{"formula": "AlBr adsorbed on the Al/Sc-terminated Al3Sc(111) surface", "xc": "rev-vdW-DF2", "remark": "this method missed its lab check", "adsorption energy E_ads (negative = bound) [eV]": -2.04, "formation energy w.r.t. Al(s) + HBr(g) + H2(g) [eV]": -1.66}
{"formula": "H2 adsorbed on the hydroxylated bixbyite In2O3 (111) surface (3.4 bridging OH nm⁻²)", "case": "undissociated, 0.56 molecules/nm²", "xc": "rev-vdW-DF2//r²SCAN+rVV10", "remark": "not checked against measurements", "adsorption energy (negative if bound) [eV]": -0.08}
{"formula": "ClF3 adsorbed on amorphous SiO2 with 4.1 OH per nm²", "case": "coverage 0.69 per nm², intact", "xc": "r²SCAN+rVV10", "remark": "this method missed its lab check; one small patch, and a learned potential made the glass; the surface is metastable, as it has a lower form", "adsorption energy (negative if bound) [eV]": -0.76}
{"formula": "N2H4 adsorbed on Ru(0001) precovered with 0.6 cymene per nm²", "case": "1.59 nm² cell, cymene: p-cymene", "xc": "r²SCAN+rVV10//rev-vdW-DF2", "remark": "the same calculation in rev-vdW-DF2 missed its lab check on clean surfaces", "adsorption energy E_ads (negative = bound) [eV]": -1.62}
{"formula": "SiMe3(OMe) adsorbed on amorphous Al2O3 with 7.2 OH per nm²", "case": "undissociated, 0.90 molecules/nm²", "xc": "RPBE-D3//r²SCAN+rVV10", "remark": "not checked against measurements; one small patch, and a learned potential made the glass; the surface is metastable, as it has a lower form", "adsorption energy (negative if bound) [eV]": -1.06}
{"formula": "EtOH adsorbed on bare Si0.5Ge0.5(100), with buckled dimers (p(2×2))", "case": "coverage 0.82 per nm², intact", "xc": "r²SCAN+rVV10", "remark": "this method missed its lab check; one random arrangement of the alloy", "adsorption energy (negative if bound) [eV]": -1.29}
{"formula": "tBuOH adsorbed on amorphous HfO2 with 6.7 OH per nm²", "case": "coverage 0.84 per nm², intact", "xc": "HSE06-D3//r²SCAN+rVV10", "remark": "not checked against measurements; one small patch, and a learned potential made the glass", "adsorption energy (negative if bound) [eV]": -1.25}
{"formula": "benzotriazole adsorbed on bare monoclinic WO3(001)", "case": "undissociated, 0.92 molecules/nm²", "xc": "RPBE-D3//r²SCAN+rVV10", "adsorption energy (negative if bound) [eV]": -1.06}
{"formula": "SiF2 on clean Ge(100)-p(2×2) with buckled dimers", "case": "undissociated, 0.78 molecules/nm²", "xc": "rev-vdW-DF2//r²SCAN+rVV10", "remark": "the same calculation in r2SCAN+rVV10 missed its lab check", "adsorption energy (negative if bound) [eV]": -1.56}
{"formula": "H2S on the fully Si–CH3 terminated Si(111) surface", "case": "undissociated, 0.87 molecules/nm²", "xc": "RPBE-D3//r²SCAN+rVV10", "remark": "not checked against measurements", "adsorption energy (negative if bound) [eV]": -0.14}
{"formula": "C6H6 adsorbed on Cu(111)", "xc": "optB88-vdW//rev-vdW-DF2", "remark": "the same calculation in rev-vdW-DF2 missed its lab check", "adsorption energy E_ads (negative = bound) [eV]": -0.68, "E_form using CH4 gas and H2 gas as references [eV]": 5.60}
{"formula": "trisilylamine adsorbed on Mo(110), with half a layer of O in threefold hollows (2×1)", "case": "undissociated, 0.89 molecules/nm²", "xc": "r²SCAN+rVV10", "remark": "not checked against measurements; at best metastable, as a reacted form is lower in r2SCAN+rVV10", "adsorption energy (negative if bound) [eV]": -1.04}
{"formula": "N2H4 adsorbed on bare NiAl(110)", "case": "coverage 1.08 per nm², intact", "xc": "RPBE", "remark": "the same calculation in r2SCAN+rVV10 missed its lab check", "adsorption energy (negative if bound) [eV]": -0.58}
{"formula": "CH3N(CH3)CHCHN(CH3)CH3* on the Ni-terminated δ-Ni2Si(100) surface (axes b < a < c)", "xc": "RPBE//rev-vdW-DF2", "remark": "the same calculation in rev-vdW-DF2 missed its lab check", "adsorption energy E_ads (negative = bound) [eV]": -0.69, "formation energy E_f with respect to gaseous CH4, NH3 and H2 [eV]": 7.35}
{"formula": "SiMe2Cl2 adsorbed on bare Rh(111)", "case": "undissociated, 1.01 molecules/nm²", "xc": "r²SCAN+rVV10", "remark": "this method missed its lab check; at best metastable, as a reacted form is lower in r2SCAN+rVV10", "adsorption energy (negative if bound) [eV]": -0.88}